Computed values

## Al$_{2}$LuO$_{6}$Y (space group P$\bar{3}$m1, no. 164), +2% equibiaxial strain in (10$\bar{1}$0), other strain components zero
MACE-MPA-0 (machine-learned potential) results
energy relative to the unstrained cell: 11.19 meV/atom
mean in-plane stress, positive in tension: 7.317 GPa

## MnFePt2 (space group I-4m2), -1% uniaxial strain along [001]
MACE-MPA-0 (machine-learned potential) results
energy relative to the unstrained cell: 0.741 meV/atom
uniaxial stress, positive in tension: -1.640 GPa

## BGaS$_{2}$ (space group P$\bar{6}$m2, no. 187), +1.2% equibiaxial strain in (0001)
DFT-LDA results
energy relative to the unstrained cell: 2.928 meV/atom
mean in-plane stress, positive in tension: 2.648 GPa

## MoS$_{2}$Se$_{2}$W (space group P$\bar{6}$m2, no. 187), +1% equibiaxial strain in (0001), other strain components zero
PET-OMAD-S+D3(BJ) (machine-learned potential) results
energy relative to the unstrained cell: 3.173 meV/atom
mean in-plane stress, positive in tension: 2.798 GPa